Simulation summary

| formula | case | method | largest Cl-V-O angle [degrees] |
|---|---|---|---|
| gaseous VOCl3⁺ | doublet, cation of: trichlorooxovanadium | ωB97X-D3(BJ) | 112 |